First-principles data

Formula & System & Theory & Remark & Result \\
\hline
the gas-phase reaction SiH2(NEt2)2 → SiH(NEt2)2 + H & - & ωB97M-V//PBE0-D3(BJ) & - & bond dissociation enthalpy at 298 K 392.5 kJ/mol; Gibbs energy of reaction at 298 K and 1 bar 358 kJ/mol; Gibbs energy of reaction at 500 K and 1 bar 333 kJ/mol; Gibbs energy of reaction at 700 K and 1 bar 308 kJ/mol \\
gas-phase reaction NbMeCl4 → NbCl4 + Me & - & CCSD(T)//PBE0-D3(BJ) & not checked against measurements & bond dissociation enthalpy at 298 K 166.1 kJ/mol \\
gas-phase reaction InH2Ph → InH2 + Ph & - & ωB97M-V//PBE0-D3(BJ) & not checked against measurements & bond dissociation enthalpy at 298 K 316.4 kJ/mol; Gibbs energy of reaction at 298 K and 1 bar 268 kJ/mol; Gibbs energy of reaction at 500 K and 1 bar 235 kJ/mol; Gibbs energy of reaction at 700 K and 1 bar 203 kJ/mol \\
the gas-phase reaction InBr3(thf) → InBr3 + THF & thf: tetrahydrofuran & ωB97M(2)//PBE0-D3(BJ) & this method missed its lab check & bond dissociation enthalpy at 298 K 107.5 kJ/mol \\
gas-phase reaction Si(NMe2)2(OiPr)2 → Si(NMe2)2(OiPr) + OiPr & - & ωB97M-V//PBE0-D3(BJ) & not checked against measurements & bond dissociation enthalpy at 298 K 527.7 kJ/mol; Gibbs energy of reaction at 298 K and 1 bar 465 kJ/mol; Gibbs energy of reaction at 500 K and 1 bar 420 kJ/mol; Gibbs energy of reaction at 700 K and 1 bar 375 kJ/mol \\
gas-phase reaction TiCl3 → TiCl2 + Cl & - & ωB97M-V//PBE0-D3(BJ) & - & bond dissociation enthalpy at 298 K 426.6 kJ/mol; Gibbs energy of reaction at 298 K and 1 bar 387 kJ/mol; Gibbs energy of reaction at 500 K and 1 bar 359 kJ/mol; Gibbs energy of reaction at 700 K and 1 bar 332 kJ/mol \\
gas-phase reaction W(CO)5(PF3) → W(CO)4(PF3) + CO & - & r2SCAN-D4//PBE0-D3(BJ) & this method missed its lab check & bond dissociation enthalpy at 298 K 204.4 kJ/mol \\
gas-phase reaction Te(SiH3)Cl → TeCl + SiH3 & - & PBE0-D3(BJ) & spin-orbit coupling is treated only roughly & bond dissociation enthalpy at 298 K 243.4 kJ/mol; reaction entropy at 298 K and 1 bar 138 J/(mol K) \\
gas-phase reaction HfCl3I → HfCl3 + I & - & PBE0-D3(BJ) & not checked against measurements & bond dissociation enthalpy at 298 K 350.0 kJ/mol; reaction entropy at 298 K and 1 bar 132 J/(mol K) \\
the gas-phase reaction Hf(NMe2)3(OiPr) → Hf(NMe2)2(OiPr) + NMe2 & - & ωB97M-V//PBE0-D3(BJ) & not checked against measurements & bond dissociation enthalpy at 298 K 391.0 kJ/mol; Gibbs energy of reaction at 298 K and 1 bar 332 kJ/mol; Gibbs energy of reaction at 500 K and 1 bar 292 kJ/mol; Gibbs energy of reaction at 700 K and 1 bar 252 kJ/mol \\
gas-phase reaction CoI3 → CoI2 + I & - & r2SCAN-D4//PBE0-D3(BJ) & a ground state's spin is unsure; spin-orbit coupling is treated only roughly; the program warned about an electronic state & bond dissociation enthalpy at 298 K 98.7 kJ/mol \\
gas-phase reaction Sb(tBu)Cl2 → SbCl2 + tBu & - & PBE0-D3(BJ) & - & bond dissociation enthalpy at 298 K 208.2 kJ/mol; reaction entropy at 298 K and 1 bar 198 J/(mol K) \\